Simulation summary

Calculations on the lead chromium fluoride PbCrF$_6$ in R-3 with SevenNet-0 (machine-learned potential) (remark: doubtful: it relaxed to a cell whose proportions differ from the given one's by over 8%) yield a bulk modulus of 8 GPa. Calculations on the scandium silicide Sc$_2$Si$_3$ in Imm2 with rSCAN yield a formation energy of -0.57 eV/atom.